Computed values

r²SCAN run on rhombohedral U3As2N2 in R-3m, #166 finished: ρ = 10.78 g/cm³, energy above the lowest-energy combination of other phases = 14 meV/atom, crystal binding energy relative to isolated atoms = 5.98 eV/atom, DOS at the Fermi level = 0.39 per eV per atom
r²SCAN run on hexagonal ScIrSn in P-62m, #189 finished: ρ = 10.47 g/cm³, energy above the lowest-energy combination of other phases = -38 meV/atom, crystal binding energy relative to isolated atoms = 5.66 eV/atom, DOS at the Fermi level = 0.45 per eV per atom
r²SCAN run on Rb2Ba(O2)2 in I-42d finished: ρ = 4.30 g/cm³, energy above the lowest-energy combination of other phases = 30 meV/atom, crystal binding energy relative to isolated atoms = 3.64 eV/atom
GGA-PBE run on orthorhombic LaMnSi2 in Cmcm, #63 finished: ρ = 5.59 g/cm³, energy above the lowest-energy combination of other phases = 2 meV/atom, crystal binding energy relative to isolated atoms = 4.91 eV/atom, DOS at the Fermi level = 0.34 per eV per atom